monoclinic La4SbAs2Te (space group P2/m, #10) by r2SCAN+rVV10 → 11 component of the elastic stiffness tensor in Voigt notation 114 GPa, 12 component of the elastic stiffness tensor in Voigt notation 34.2 GPa, 13 component of the elastic stiffness tensor in Voigt notation 49.0 GPa, 22 component of the elastic stiffness tensor in Voigt notation 113 GPa, 23 component of the elastic stiffness tensor in Voigt notation 49.0 GPa, 33 component of the elastic stiffness tensor in Voigt notation 100 GPa
triclinic Rb3GaF6 (space group P-1, #2) by r²SCAN → 11 component of the elastic stiffness tensor in Voigt notation 47.7 GPa, 12 component of the elastic stiffness tensor in Voigt notation 32.8 GPa, 13 component of the elastic stiffness tensor in Voigt notation 31.6 GPa, 22 component of the elastic stiffness tensor in Voigt notation 45.9 GPa, 23 component of the elastic stiffness tensor in Voigt notation 37.0 GPa, 33 component of the elastic stiffness tensor in Voigt notation 55.5 GPa
NiPdGe2 (space group Pmc21) by r²SCAN → 11 component of the elastic stiffness tensor in Voigt notation 172 GPa, 12 component of the elastic stiffness tensor in Voigt notation 117 GPa, 13 component of the elastic stiffness tensor in Voigt notation 131 GPa, 22 component of the elastic stiffness tensor in Voigt notation 197 GPa, 23 component of the elastic stiffness tensor in Voigt notation 104 GPa, 33 component of the elastic stiffness tensor in Voigt notation 218 GPa
tetragonal Ti4MoRh3 (space group I4/mmm, #139) by r²SCAN → 11 component of the elastic stiffness tensor in Voigt notation 311 GPa, 12 component of the elastic stiffness tensor in Voigt notation 164 GPa, 13 component of the elastic stiffness tensor in Voigt notation 133 GPa, 33 component of the elastic stiffness tensor in Voigt notation 356 GPa, 44 component of the elastic stiffness tensor in Voigt notation 70.6 GPa, 66 component of the elastic stiffness tensor in Voigt notation 75.4 GPa
orthorhombic TiWAs2 (space group Imm2, #44) by r²SCAN → 44 component of the elastic stiffness tensor in Voigt notation 98.2 GPa, 55 component of the elastic stiffness tensor in Voigt notation 93.7 GPa, 66 component of the elastic stiffness tensor in Voigt notation 169 GPa
Ca2AgBiSe4 (space group P2/m) by r2SCAN+rVV10 → 46 component of the elastic stiffness tensor in Voigt notation 8.4 GPa
orthorhombic KSbF4 (space group Pmmn, #59) by r²SCAN → 44 component of the elastic stiffness tensor in Voigt notation 6.3 GPa, 55 component of the elastic stiffness tensor in Voigt notation 20.2 GPa, 66 component of the elastic stiffness tensor in Voigt notation 17.9 GPa
monoclinic Sr3GaSb3 (space group P21/c, #14) by r2SCAN+rVV10 → 46 component of the elastic stiffness tensor in Voigt notation 3.2 GPa